Calculated properties

Compound; Case; Method; Remark; Result
reaction [Al(OH)3–OSi(OH)3]⁻(aq) + HF(aq) (Al–O cleavage, Al silicate cluster model); 3 extra explicit H2O, [etchant] = 1 M, incoming ligand coordinates to the metal first; r2SCAN-D4/SMD//B3LYP-D4; "this method missed its lab check; in ωB97M-V/SMD it lies below a neighboring minimum, so is no barrier from that side; includes the metal's uptake of water; the metal may hold too few waters; forms with a further bridge, which can be much lower, were left out"; ΔG(separated reactants → Al-O cleavage TS3) at 25 °C -5.9 kJ mol⁻¹
aqueous cleavage of the Ti-N bond of Ti(OH)3-NHTi(OH)3 (a cluster model of the oxidised surface of a nitride of Ti) by NH2OH (by its O); 3 extra explicit H2O, [etchant] = 1 M, incoming ligand coordinates to the metal first; ωB97M-V/C-PCM//B3LYP-D4; "this method missed its lab check; no saddle was found, so a constrained structure stands in for it; includes the metal's uptake of water; the metal may hold too few waters; forms with a further bridge, which can be much lower, were left out"; ΔG(separated reactants → Ti-N cleavage TS3) at 25 °C -5.3 kJ mol⁻¹
the aqueous cleavage of the Si-N bond of Si(NH2)2(OH)-NHSiH3 (a cluster model of silicon nitride) by water (helped by F⁻); 3 further explicit waters, etchant at 1 mol/L, associative path; LC-ωPBE-D3(BJ)/SMD//B3LYP-D4; "this method missed its lab check; in ωB97M-V/SMD it lies below a neighboring minimum, so is no barrier from that side"; "ΔG(TS3, H transfer) vs. separated reactants at 25 °C 51.4 kJ mol⁻¹; TS4 Gibbs energy ΔG referenced to the separate reactants at 25 °C (transfer of hydrogen) 50.8 kJ mol⁻¹"
F⁻-mediated splitting of Si(CH3)(NH2)2-NHSiH3 (SiCN model cluster) at its Si–N bond under aqueous conditions; microsolvated by 3 extra waters, 1 mol/L etchant, associative route; ωB97M-V/C-PCM//B3LYP-D4; "this method missed its lab check; in ωB97M-V/SMD it lies below a neighboring minimum, so is no barrier from that side"; ΔG(separated reactants → Si-N cleavage TS3) at 25 °C 79.9 kJ mol⁻¹
Si(NHSiH3)(OH)2-NHSiH3 + H2O reaction in aqueous solution (Si–N cleavage, silicon nitride cluster model); microsolvated by 3 additional waters, in pure water, associative channel; LC-ωPBE-D3(BJ)/SMD//B3LYP-D4; "this method missed its lab check; in ωB97M-V/SMD it lies below a neighboring minimum, so is no barrier from that side"; ΔG(separated reactants → Si-N cleavage TS3) at 25 °C 27.8 kJ mol⁻¹
aqueous cleavage of the Ti-N bond of Ti(OH)3-NHTi(OH)3 (a cluster model of the oxidised surface of a nitride of Ti) by two HF; via initial addition of the incoming ligand to the metal, 1 M etchant as a preformed complex, 3 added explicit waters; ωB97M-V/SMD//B3LYP-D4; "this method missed its lab check; no saddle was found, so a constrained structure stands in for it; includes the metal's uptake of water; the metal may hold too few waters; forms with a further bridge, which can be much lower, were left out"; ΔG(separated reactants → Ti-N cleavage TS3) at 25 °C -58.6 kJ mol⁻¹
the aqueous cleavage of the Si-N bond of Si(NHSiH3)2(OH)-NHSiH3 (a cluster model of silicon nitride) by OH⁻ with N(CH3)4⁺; 3 further explicit waters, etchant at 1 mol/L, its parts already together, associative path; ωB97M-V/C-PCM//B3LYP-D4; "this method missed its lab check; in ωB97M-V/SMD it lies below a neighboring minimum, so is no barrier from that side"; ΔG(separated reactants → Si-N cleavage TS3) at 25 °C 39.2 kJ mol⁻¹
H3PO4-induced splitting of Ga(OH)2(H2O)-AsH2 (GaAs model cluster) at its Ga–As bond under aqueous conditions; no further explicit waters, etchant at 1 mol/L, a path on which the metal first binds the new group; PBE0-D3(BJ)/SMD//B3LYP-D4; "this method missed its lab check; no saddle was found, so a constrained structure stands in for it; includes the metal's uptake of water; the metal may hold too few waters"; ΔG(separated reactants → Ga-As cleavage TS3) at 25 °C -4.7 kJ mol⁻¹
Si–O bond cleavage in SiF3-OSi(OH)F2 (a cluster model of SiO2) by HF together with H3O⁺ in aqueous solution; 3 more waters included explicitly, 1 mol dm⁻³ etchant with its components already associated, proceeds associatively; ωB97M-V/SMD//B3LYP-D4; "this method missed its lab check; in ωB97M-V/SMD it lies below a neighboring minimum, so is no barrier from that side"; "ΔG(TS3, H transfer) vs. separated reactants at 25 °C 19.7 kJ mol⁻¹; Gibbs free energy change at 25 °C on going from the separated reactants to transition state 4 (breaking of the Si-O bond) 29.8 kJ mol⁻¹"
H3PO4-assisted hydrolysis of the Si–O bond in the SiO2 cluster model Si(OSiH3)2Cl-OSiH3 in aqueous solution; microsolvated by 3 extra waters, 1 mol/L etchant, associative route; r2SCAN-D4/SMD//B3LYP-D4; "this method missed its lab check; in ωB97M-V/SMD it lies below a neighboring minimum, so is no barrier from that side"; "ΔG‡ of TS3 (step with 2 H transfers) with respect to the separated reactants at 25 °C 52.3 kJ mol⁻¹; Gibbs free energy change at 25 °C on going from the separated reactants to transition state 4 (breaking of the Si-O bond) 56.8 kJ mol⁻¹"
Si-Si bond cleavage in Si(SiH3)2(OH)-SiH3 (a cluster model of silicon) by HF in aqueous solution; microsolvated by 6 extra waters, 1 mol/L etchant, associative route; PBE0-D3(BJ)/SMD//B3LYP-D4; "this method missed its lab check; in ωB97M-V/SMD it lies below a neighboring minimum, so is no barrier from that side"; ΔG(TS3, H transfer) vs. separated reactants at 25 °C 83.7 kJ mol⁻¹
the aqueous cleavage of the Ge-Si bond of GeHF2-SiH3 (a cluster model of SiGe) by OH⁻; 3 further explicit waters, etchant at 1 mol/L, associative path; ωB97M-V/C-PCM//B3LYP-D4; "this method missed its lab check; in ωB97M-V/SMD it lies below a neighboring minimum, so is no barrier from that side"; ΔG(TS3, H transfer) vs. separated reactants at 25 °C 73.5 kJ mol⁻¹